Calculated properties

RuSi in Pm3̄m, vacancy-mediated cadmium diffusion, substitutional on the Ru site, paired with a Ru vacancy, chemical potentials limited by the elemental phases or spontaneous vacancy formation, competing compounds neglected by RPBE on r2SCAN geometries (remark: the same calculation in r2SCAN missed its lab check; may not be converged with the cell's size; diffusion in real samples may be far faster) -> activation energy of diffusion with equilibrium vacancies (Ru-rich) 4.12 eV, activation energy of diffusion with equilibrium vacancies (Si-rich) 3.65 eV
Ti2AlN in P63/mmc, Re migration by the vacancy mechanism, on Al's site, paired with a vacancy of Al by PBEsol on r2SCAN geometries (remark: the same calculation in r2SCAN missed its lab check; diffusion in real samples may be far faster) -> activation energy of diffusion with equilibrium vacancies (against bulk Al) 4.24 eV
Os in P6₃/mmc, vacancy-mediated potassium diffusion, Os-site substitutional–vacancy pair, vacancy also on the Os site by PBEsol on r2SCAN geometries (remark: the same calculation in r2SCAN missed its lab check on differences between solutes) -> activation energy of diffusion with equilibrium vacancies 5.22 eV, activation energy of diffusion at a fixed vacancy concentration 1.74 eV
NiSi2 in Fm-3m, Cr migration by the vacancy mechanism, on Ni's site, paired with a vacancy of Ni, rich limits set by the pure elements or spontaneous vacancies, ignoring other compounds by r2SCAN (remark: this method missed its lab check; diffusion in real samples may be far faster) -> activation energy of diffusion with equilibrium vacancies (Ni-rich) 5.19 eV, activation energy of diffusion with equilibrium vacancies (Si-rich) 4.85 eV